Computed values

Formula	Symmetry	Theory	Formation enthalpy [eV/atom]
Ti5FeSb2	I4/mcm	r2SCAN	-0.44
Hf2CoAl3	R-3m	r2SCAN	-0.51
monoclinic TaMoO5	C2/c	r2SCAN+U	-2.53
ytterbium aluminium garnet (Yb3Al5O12)	-	HSE06+D3	-3.40
orthorhombic KLu2CuS4	Cmcm	r2SCAN	-1.87
hexagonal Ba3CoN3	P63/m	r2SCAN	-0.62
monoclinic Sr11CaV24O72	Pm	r2SCAN	-2.82
Sr7Au3	P63mc	r2SCAN+rVV10	-0.51
rhombohedral BiScTe3	R3m	r2SCAN+rVV10	-0.83
CdZn2S3	Cmc21	r2SCAN	-0.92
monoclinic hexaindium heptasulfide	P21/m	r2SCAN	-0.71
L12 LaPd3	Pm-3m	r2SCAN	-0.82